| Compound | Case | Functional | Remark | Result |
|---|---|---|---|---|
| the aqueous cleavage of the Ge-O bond of Ge(SiH3)3-OH (a cluster model of SiGe) by HF with H3O⁺ | 3 further explicit waters, etchant at 1 mol/L, its parts already together, an alternative to the lowest path found, direct path with no adduct | PBE0-D3(BJ)/SMD//B3LYP-D4 | this method missed its lab check; rough, as a constrained structure stands in for a saddle | maximum Gibbs energy rise from the reactants or any minimum to a later transition state at 25 °C 41.6 kJ mol⁻¹ |
| the aqueous cleavage of the Si-O bond of SiF3-OSi(OH)3 (a cluster model of SiO2) by acid hydrolysis with H3O⁺ | 6 further explicit waters, etchant at 1 mol/L, associative path | LC-ωPBE-D3(BJ)/SMD//B3LYP-D4 | this method missed its lab check; probably too high, as the hydronium must stay beside the bond | maximum Gibbs energy rise from the reactants or any minimum to a later transition state at 25 °C 46.6 kJ mol⁻¹; base-10 logarithm of the per-bond Eyring rate in s⁻¹ at 25 °C and an etchant concentration of 1 mol L⁻¹ 4.6 |
| Sn-O bond breaking by F⁻(aq) in SnO$_{2}$ modeled as a Sn(OH)F$_{2}$-OSn(OH)$_{3}$ cluster | 3 additional explicit waters, etchant concentration 1 mol L⁻¹, via initial coordination of the entering ligand to the metal, not the lowest route located | ωB97M-V/SMD//B3LYP-D4 | this method missed its lab check; the metal has fewer neighbors than in many solids, so may react far more easily than its film; the metal may hold too few waters; ωB97M-V's barriers on metals are below measured ones; forms with a further bridge, which can be much lower, were left out | maximum Gibbs energy rise from the reactants or any minimum to a later transition state at 25 °C 68.5 kJ mol⁻¹ |
| wet-etch step in which HF cleaves the Si-O bond of Si(CF$_{3}$)(OH)$_{2}$-OSiH$_{3}$, a cluster representing a low-κ film or a silane monolayer, in aqueous solution | 3 extra explicit H2O, [etchant] = 1 M, associative alternative to the lowest pathway found | PBE0-D3(BJ)/SMD//B3LYP-D4 | this method missed its lab check | maximum Gibbs energy rise from the reactants or any minimum to a later transition state at 25 °C 36.9 kJ mol⁻¹ |
| the aqueous cleavage of the Si-O bond of SiF3-OHf(OH)3 (a cluster model of a silicate of Hf) by HF | 3 further explicit waters, etchant at 1 mol/L, associative path | r2SCAN-D4/SMD//B3LYP-D4 | this method missed its lab check; the metal has fewer neighbors than in many solids, so may react far more easily than its film; the metal may hold too few waters; forms with a further bridge, which can be much lower, were left out | maximum Gibbs energy rise from the reactants or any minimum to a later transition state at 25 °C 37.9 kJ mol⁻¹; base-10 logarithm of the per-bond Eyring rate in s⁻¹ at 25 °C and an etchant concentration of 1 mol L⁻¹ 6.2 |
| acid hydrolysis of the Si–O bond in the SiGe cluster model Si(GeH$_{3}$)$_{3}$-OH by aqueous H$_{3}$O⁺ | associative attack at 1 molar etchant, with 3 more water molecules included explicitly | ωB97M-V/C-PCM//B3LYP-D4 | this method missed its lab check; probably too high, as the hydronium must stay beside the bond | maximum Gibbs energy rise from the reactants or any minimum to a later transition state at 25 °C 73.1 kJ mol⁻¹; base-10 logarithm of the per-bond Eyring rate in s⁻¹ at 25 °C and an etchant concentration of 1 mol L⁻¹ 0.0 |
| wet-etch reaction in which HF in water breaks the Si-Si bond of silicon modeled as a Si(SiH$_{3}$)(OH)$_{2}$-SiH$_{3}$ cluster | associative attack at 1 molar etchant, with 2 more water molecules included explicitly | r2SCAN-D4/SMD//B3LYP-D4 | this method missed its lab check | maximum Gibbs energy rise from the reactants or any minimum to a later transition state at 25 °C 73.2 kJ mol⁻¹; base-10 logarithm of the per-bond Eyring rate in s⁻¹ at 25 °C and an etchant concentration of 1 mol L⁻¹ 0.0 |
| Si–O bond cleavage in Si(OH)$_{3}$-OH via acid hydrolysis with H$_{3}$O⁺ in water | associative attack at 1 molar etchant, with 6 more water molecules included explicitly | ωB97M-V/SMD//B3LYP-D4 | this method missed its lab check; probably too high, as the hydronium must stay beside the bond | maximum Gibbs energy rise from the reactants or any minimum to a later transition state at 25 °C 61.5 kJ mol⁻¹; base-10 logarithm of the per-bond Eyring rate in s⁻¹ at 25 °C and an etchant concentration of 1 mol L⁻¹ 2.0; log_10 of the per-bond second-order Eyring rate constant (M⁻¹ s⁻¹) at 25 °C in the dilute limit 2.0 |
| acid hydrolysis of the Al–As bond in the AlAs cluster model Al(OH)$_{2}$(H$_{2}$O)-AsH$_{2}$ by aqueous H$_{3}$O⁺ | extra explicit H2O: 3, etchant: 1 mol/L, reaction type: hydrolysis | ωB97M-V/SMD//B3LYP-D4 | this method missed its lab check; the metal has fewer neighbors than in many solids, so may react far more easily than its film; the metal may hold too few waters; ωB97M-V's barriers on metals are below measured ones | maximum Gibbs energy rise from the reactants or any minimum to a later transition state at 25 °C 42.5 kJ mol⁻¹; base-10 logarithm of the per-bond Eyring rate in s⁻¹ at 25 °C and an etchant concentration of 1 mol L⁻¹ 5.4 |
| reaction of the TiO$_{2}$ model cluster Ti(OH)$_{3}$-OTi(OH)$_{3}$ with HF$_{2}$⁻ and NH$_{4}$⁺ in water that breaks the Ti–O bond | with 3 extra waters treated explicitly, 1 mol L⁻¹ preassembled etchant, metal first coordinates the incoming group | ωB97M-V/C-PCM//B3LYP-D4 | this method missed its lab check; B3LYP-D4 and ωB97M-V disagree, so the saddle may be misplaced; the metal has fewer neighbors than in many solids, so may react far more easily than its film; the metal may hold too few waters; ωB97M-V's barriers on metals are below measured ones; forms with a further bridge, which can be much lower, were left out | maximum Gibbs energy rise from the reactants or any minimum to a later transition state at 25 °C 73.5 kJ mol⁻¹; log10 of the reaction rate per bond in 1/s from the Eyring equation at 25 °C with the preassociated etchant complex at 1 M -0.1 |
| the aqueous cleavage of the Ge-Ge bond of Ge(GeH3)(OH)F-GeH3 (a cluster model of germanium) by F⁻ | 3 further explicit waters, etchant at 1 mol/L, an alternative to the lowest path found, associative path | PBE0-D3(BJ)/SMD//B3LYP-D4 | this method missed its lab check; rough, as a constrained structure stands in for a saddle; ωB97M-V's barriers for Ge and SiGe are far above those from measured etch rates | maximum Gibbs energy rise from the reactants or any minimum to a later transition state at 25 °C 119.9 kJ mol⁻¹ |
| aqueous cleavage of the Si-Si bond of SiH(OSiH3)(SiH3)-SiH3 (a cluster model of silicon's native oxide) by F⁻ with NH4⁺ | with 3 additional explicit waters, etchant as a preformed complex at 1 M, direct adduct-free alternative to the lowest pathway located | ωB97M-V/SMD//B3LYP-D4 | this method missed its lab check | maximum Gibbs energy rise from the reactants or any minimum to a later transition state at 25 °C 73.1 kJ mol⁻¹ |